DFT results

Ge2 Si2 Ta1 Zr3 [Fmmm]; GGA-PBE (remark: doubtful: the cell and its end members may not have kept one structure); formation energy referenced to the Pmmm phases of Zr2SiGe and Ta2SiGe: 13.96 meV per atom